{"formula": "ordered CsRbTe1.5S1.5", "sg": "P1", "xc": "r2SCAN meta-GGA", "electronic permittivity by r2SCAN": 5.45}
{"formula": "VFe6Co", "sg": "I4/mmm", "xc": "r2SCAN meta-GGA", "shear modulus [GPa]": 101, "Young's modulus [GPa]": 255}
{"formula": "Sr2(NO3)(OH)3", "sg": "P-62m", "xc": "r2SCAN meta-GGA", "bulk modulus [GPa]": 61}
{"formula": "Ni10Si3O16", "sg": "R-3m", "xc": "r2SCAN meta-GGA", "shear modulus [GPa]": 104, "Young's modulus [GPa]": 267}
{"formula": "LiGe3N4", "sg": "Pca21", "xc": "r2SCAN+rVV10", "bulk modulus [GPa]": 131}
{"formula": "NbMo4N3", "sg": "C2/m", "xc": "anisotropic Eliashberg theory in PBEsol", "superconducting temperature by anisotropic Eliashberg theory [K]": 19.1}
{"formula": "EuPdIn2", "sg": "Cmcm", "xc": "r2SCAN meta-GGA", "energy of formation [eV per atom]": -0.7}
{"formula": "NH4LiZnBr4", "sg": "Pna21", "xc": "HSE06 hybrid DFT", "theoretical band gap [eV]": 5.3}
{"formula": "ZnBeS2", "sg": "Cm", "case": "bands: hse06, direction: fastest, kelvin: 300, field: 100, length: 50", "xc": "ensemble Monte Carlo (on r2SCAN's valleys corrected by HSE06)", "maximum drift velocity of electrons [10⁷ cm/s]": 1.56, "field at which electrons reach 90% of their maximum velocity [kV/cm]": 170, "fall of the electrons' velocity between the field of its maximum and twice that field [%]": 17, "drift velocity of electrons at 100 kV/cm [10⁷ cm/s]": 1.13, "mean energy of electrons at 100 kV/cm [eV]": 0.068, "mean velocity of electrons over their first 50 nm at 100 kV/cm [10⁷ cm/s]": 1.07}
{"formula": "La6Mg23Si", "sg": "Fm-3m", "xc": "r2SCAN, quasi-harmonic to first order", "mean linear thermal expansion at 300 K by r2SCAN [10⁻⁶/K]": 15.9, "mean linear thermal expansion from 300 to 1000 K by r2SCAN [10⁻⁶/K]": 16.7, "mean Grüneisen parameter at 300 K by r2SCAN": 1.23, "thermal pressure coefficient at 300 K by r2SCAN [MPa/K]": 1.85}
{"formula": "RbKB24N24(N3)2", "sg": "P1", "xc": "r2SCAN+rVV10", "density [g/cm³]": 2.19, "energy above competing phases [meV/atom]": 28, "cohesive energy [eV/atom]": 6.52}
{"formula": "CaLu2O4", "sg": "P2/m", "xc": "HSE06 hybrid DFT", "remark": "without LO-TO splitting", "top optical phonon [cm⁻¹]": 555}
{"formula": "RuBe2Al4", "sg": "Cmmm", "xc": "DFT (PBEsol)", "net moment [μB per atom]": 0.0}
{"formula": "SbAsTe2Se", "sg": "P3m1", "xc": "HSE06 with spin-orbit coupling", "theoretical band gap [eV]": 0.4}
{"formula": "MgTlBi", "sg": "P4/nmm", "xc": "HSE06 hybrid DFT", "remark": "without spin-orbit coupling", "theoretical band gap [eV]": 0.2}
{"formula": "NaLaPt2O6", "sg": "Pmn21", "case": "wavelength: 193", "xc": "HSE06 with independent particles", "absorption coefficient at 193 nm on HSE06's bands [per μm]": 94.82, "electronic permittivity by independent particles on HSE06's bands": 7.08}
{"formula": "Cs6Rb2HfSnO8", "sg": "P21", "case": "temperature: 300", "xc": "Boltzmann equation in r2SCAN", "mean lattice thermal conductivity in r2SCAN at 300 K [W/(m K)]": 0.54, "lattice thermal conductivity in its worst direction at 300 K by the Boltzmann equation in r2SCAN [W/(m K)]": 0.52, "ratio of the best direction's lattice thermal conductivity to the worst's at 300 K by the Boltzmann equation in r2SCAN": 1.11, "mean width of the phonons, as a share of their frequency, at 300 K by the Boltzmann equation in r2SCAN [%]": 7.90, "share of the lattice thermal conductivity that is tunnelling between modes at 300 K by the Boltzmann equation in r2SCAN [%]": 51.00}
{"formula": "LaOs3IrSb12", "sg": "R-3", "xc": "r2SCAN meta-GGA", "shear modulus [GPa]": 73, "Young's modulus [GPa]": 179}
{"formula": "CuIrTe2", "sg": "P-3m1", "xc": "DFT (PBEsol)", "bulk modulus [GPa]": 114}
{"formula": "La4Mg2P3S2", "sg": "P-3m1", "xc": "r2SCAN+rVV10", "contrast of the reflectance between polarisations at 555 nm [points]": 2}
{"formula": "Ba5Pd4Cu4", "sg": "R-3m", "xc": "r2SCAN+rVV10", "density [g/cm³]": 6.24, "energy above competing phases [meV/atom]": 51, "cohesive energy [eV/atom]": 3.80, "states at Fermi level [per eV per atom]": 0.45}
{"formula": "Ba4HfTi3O12", "sg": "I4mm", "xc": "HSE06 hybrid DFT", "net moment [μB per atom]": 0.0}
{"formula": "Cu3TaTe3Se", "sg": "R3m", "case": "temperature: 600, bands: hse06, carriers: electrons, doping: 19", "xc": "strained cells' stresses (r2SCAN)", "longitudinal modulus, as AMSET was given it [GPa]": 67}
{"formula": "V2CCl2", "sg": "P-3m1", "xc": "r2SCAN meta-GGA", "bulk modulus [GPa]": 47}
{"formula": "NiW2Se4Cl2", "sg": "P-3m1", "case": "temperature: 300", "xc": "Boltzmann equation in r2SCAN+rVV10", "remark": "without scattering by spins", "mean lattice thermal conductivity at 300 K by the Boltzmann equation in r2SCAN [W/(m K)]": 27.95, "lattice thermal conductivity in its worst direction at 300 K by the Boltzmann equation in r2SCAN [W/(m K)]": 0.70, "ratio of the lattice thermal conductivity in r2SCAN with dispersion forces at 300 K in the best direction to that in the worst": 59.2}
{"formula": "ordered K2BaYSe3I0.5Br0.5", "sg": "Pm", "xc": "r2SCAN meta-GGA", "bulk modulus [GPa]": 27}
{"formula": "LaY3O6", "sg": "Ia-3", "xc": "r2SCAN meta-GGA", "electronic permittivity by r2SCAN": 3.83}
{"formula": "Cu2Be4SiO8", "sg": "P42/mcm", "xc": "r2SCAN+U", "remark": "without LO-TO splitting", "top optical phonon [cm⁻¹]": 1091}
{"formula": "TiVMn3Fe4Si3", "sg": "P3m1", "xc": "r2SCAN meta-GGA", "largest atomic moment [μB]": 2.75, "magnetisation [T]": 0.18, "size of the spin polarisation at Fermi level [%]": 100}
{"formula": "Fe6GeTe4Se4", "sg": "C222", "xc": "r2SCAN meta-GGA", "volume [Å³ per atom]": 26}
{"formula": "KY2AgO4", "sg": "P-3m1", "case": "(01-13) surface", "xc": "r2SCAN meta-GGA", "surface energy [J/m²]": 0.8}
{"formula": "Sr2NiO4", "sg": "Fd-3m", "xc": "r2SCAN meta-GGA", "shear modulus [GPa]": 41, "Young's modulus [GPa]": 108}